First-principles data

1. gas-phase dissociative electron attachment e⁻ + Ag(PMe3) → Ag⁻ + PMe3: r2SCAN-D4//ωB97X-D3(BJ) (remark: not checked against measurements) thermochemical threshold energy at 0 K -0.56 eV